Computed values

formula; system; theory; remark; result
Si4O5N2 glass; one N2 molecule, bottleneck of one simulation cell, ring of 7 Si + 3 N + 4 O, centred 2.18 Å from the closest atom of the pristine glass, closest contact N···O 2.36 Å; r2SCAN+rVV10; "not checked against measurements; a learned potential made the glass"; "permeation activation energy E_P (maximum along the most favorable pathway through the glass, measured from the free gas) 2.25 eV; diffusion barrier (highest point on the lowest-barrier path through the glass, relative to the lowest-energy site) 2.34 eV; ZPE correction to the activation energy of permeation 0.07 eV"
densified amorphous SiO2; one CO2 molecule, at one cell's bottleneck, in a ring of 10 Si and 10 O atoms, centred 1.97 Å from the nearest atom of the undisturbed glass, closest contact O to O 2.47 Å; r2SCAN+rVV10; "not checked against measurements; the glass is a bond-switching model"; "permeation activation energy E_P (maximum along the most favorable pathway through the glass, measured from the free gas) 1.76 eV; diffusion barrier (highest point on the lowest-barrier path through the glass, relative to the lowest-energy site) 2.06 eV; ZPE correction to the activation energy of permeation 0.05 eV"
methylated silica glass (SiCOH) with three Si atoms for every two methyl groups (simulation cell Si27C18O45H54); one Cl2 molecule, one amorphous cell, at the diffusion path's bottleneck, nearest atom 1.84 Å from its center in the gas-free matrix, minimum penetrant–matrix distance Cl–H 2.53 Å; rev-vdW-DF2 on r2SCAN+rVV10 geometries; "not checked against measurements; the glass is a bond-switching model; for the intact gas, which may also react with the glass; a lower path may be missing"; "permeation activation energy E_P (maximum along the most favorable pathway through the glass, measured from the free gas) 0.44 eV; diffusion barrier (highest point on the lowest-barrier path through the glass, relative to the lowest-energy site) 0.90 eV"
AlN glass; one Ar atom, at one supercell's bottleneck, ringed by 5 Al and 5 N atoms and centred 1.68 Å from the nearest atom of the empty host, with a closest Ar–N contact of 2.36 Å; PBE0-D3(BJ) on r2SCAN+rVV10 geometries; "not checked against measurements; a learned potential made the glass; bonds of the glass change; a lower path may be missing"; "permeation activation energy E_P (maximum along the most favorable pathway through the glass, measured from the free gas) 7.16 eV; diffusion barrier (highest point on the lowest-barrier path through the glass, relative to the lowest-energy site) 4.03 eV"